Calculated properties

orthorhombic RbC (0 1 0) surface in Pnma, 7.0 Å thick film by HISS+SOC -> electron affinity 0.73 eV
monoclinic Hf5Se6Te4 in Cm, two-dimensional crystal, 1-layer slab by HSE12s (remark: doubtful: this k-mesh is coarse for a metal) -> electron affinity 4.79 eV
Ga2In2S3Se, two-dimensional crystal by r2SCAN (remark: doubtful) -> electron affinity 4.16 eV
orthorhombic AgNO3 (0 0 1) surface in P21212, 5.1 Å thick film by r2SCAN -> electron affinity 4.11 eV
monoclinic KCN (0 1 0) surface in Cc, 6.5 Å thick film by HSE12 -> electron affinity 0.55 eV
K2NiF4-type Ca2SiO4 (1 0 0) surface in I4/mmm, 3.6 Å thick film by PBEsol+D3(BJ) -> electron affinity 1.47 eV
SnS in Cmc21, sheet, 2 layers by OFR2 -> electron affinity 3.20 eV [lab value: SnS (Pnma): electron affinity = 3.65 eV (single crystal, 300 K, XPS and IPES)]
lapieite (NiCuSbS3), (0 1 0)-oriented surface, 3.7 Å thick film by LDA -> electron affinity 5.13 eV
monoclinic Sn4GeS5Se5 in Cm, two-dimensional crystal, 2-layer-thick film by rVV10 (remark: doubtful) -> electron affinity 6.07 eV
AlZnPS, (11-20) thin film, thickness: approx. 13 Å, indexing: ordered cell, substitution: As for outermost P by PBEsol -> electron affinity 4.09 eV
tetragonal MgKRbH4 (1 0 0) surface in I4mm, 10.1 Å thick film by PBEsol -> electron affinity 0.90 eV
R-Nb2O5 in C2/m, (010) surface, 5.7 Å film by PBEsol -> electron affinity 3.91 eV [lab value: Nb2O5 (phase not stated): electron affinity = 4.25 eV (from conduction band minimum versus vacuum)]